Simulation summary

r2SCAN+rVV10 gives trigonal potassium lanthanum zinc sulfide K₂La₂ZnS₅ [P3m1, no. 156] a calculated Eg (direct) of 2.60 eV.

DFT-HSE06 predicts that rhombohedral cesium barium tin fluoride Cs₂BaSnF₆ [R3, no. 146] has a calculated Eg (direct) of 5.56 eV.